First-principles data

We ran DD-RSH-CAM on the N_S defect in tungstenite (WS₂) in P6₃/mmc (remark: this method missed its lab check) and found that its maximum stable charge state, q_max is 0.00 e and its lowest stable charge state q is -1 e. We ran PBE0-D3(BJ) on r2SCAN+rVV10 geometries on the reaction Na-O + H2O → Na-OH + H-O of one molecule with one Na-O bond in amorphous Na2Si2O5 (at one 2.2 Å bond picked as typical, with the attacked Na bonded to 6 O, and the leaving O to 1 Si and 3 Na at angles of 93°, 103° and 124° to the bond) (remark: a learned potential made the glass; the attacked bond doesn't fully break) and found that its calculated transition-state band gap at Γ is 5.83 eV and its calculated band gap Eg of the simulation cell (Γ point, product) is 5.69 eV. When GeH(GeH₃)₂-H oxidation at the Ge-H bond (Ge cluster model, oxidant: HO₂⁻, solvent: water) (+2 explicit H2O, 1 M etchant, 1-step oxidation) is calculated with ωB97M-V/SMD//B3LYP-D4 (remark: this method missed its lab check), the electronic energy ΔE of the prereaction complex referenced to the free reactants is -25.2 kJ/mol and the electronic energy of the exit-channel complex relative to the separated-reactant asymptote is -386.0 kJ/mol. When gaseous Ir(cyclo[C(CH2)CHCHCHCH])(chd) (chd: 1,3-cyclohexadiene) is calculated with ωB97M-V//ωB97X-D3(BJ), the spin multiplicity M of the ground electronic state is 2. We ran optB88-vdW//rev-vdW-DF2 on the reaction Mo(OH)Cl4* → MoCl4* + OH* on Mo(110) (remark: this method puts whole depositions too far uphill) and found that its reaction energy at infinite separation of the adsorbed species is -1.04 eV. We ran PBE0-D3(BJ) on r2SCAN+rVV10 geometries on one He atom in glassy HfO₂ (remark: not checked against measurements; a learned potential made the glass) and found that its median lowest-site insertion energy E_ins (5 cells, free-gas reference, negative = bound) is 0.21 eV. When an inhibitor layer of aniline (bound by aniline + OH* → C6H6N* + H2O) on amorphous SiO₂ surface bearing 4.1 OH groups per nm² (cell footprint 1.45 nm²) is calculated with HSE06-D3(BJ)//r2SCAN+rVV10 (remark: r2SCAN+rVV10 missed its lab check on layers' densities and losses; one patch of a glass that a learned potential made; the full layer is unfavourable at 200 °C and 100 Pa; the slab has a lower form; this layer may not form), the stepwise reaction energy per added molecule for a coverage increase from 2.8 to 3.4 molecules/nm² is 0.17 eV and the stepwise reaction energy per added molecule for a coverage increase from 3.4 to 4.1 molecules/nm² is 0.69 eV. When heavily doped Si (Fd-3m) with Ga substituting for 1.56% of the host atoms (7.7×10²⁰ cm⁻³) (periodically doped with neutral impurities, r2SCAN cell parameters from before doping, excluding SOC) is calculated with TASK on r2SCAN geometries (remark: not checked against measurements), the hole–dopant scattering potential (rms matrix element × cell volume) for states 0.58 Å⁻¹ apart and 0.29 eV from the band edge is 80 eV Å³. We ran r2SCAN ΔSCF on HSE06 geometries on the mean line of the regular Si atoms inside the Si in a stack of Si(001)-supported HfO₂/SiO₂ containing La dopants (remark: one small model of the interface) and found that its BE(Si 2p) from the valence-band edge EV of Si after calibration against a single measured line is 99.28 eV. When F on N's site next to interstitial F in wurtzite GaN in P63mc (charge +1, atom: F with 2 Ga at 1.85 to 1.91 Å and 1 F at 2.13 Å, part of the defect) is calculated with r2SCAN ΔSCF (remark: such values missed their lab check, which had only other elements), the F 1s BE shift referenced to the fluorine-on-nitrogen defect with charge +2 is -1.46 eV, the F 1s initial-state CLS vs. F_N (q = +2) is -2.13 eV and the final-state contribution to the F 1s core-level shift relative to F on the N site in charge state +2 is 0.67 eV. When HCl (solvent: water) (singlet) is calculated with B3LYP-D4/C-PCM with 12 explicit outer waters (remark: a species often fell apart among outer waters), the number of hydrogen bonds donated to outer-sphere water molecules is 1 and the number of solute–outer water hydrogen bonds with the solute as acceptor is 0.00. When gaseous MoClI (name: chloroiodomolybdenum) is calculated with ωB97M-V without VV10//ωB97X-D3(BJ), the electric dipole moment is 2.76 D.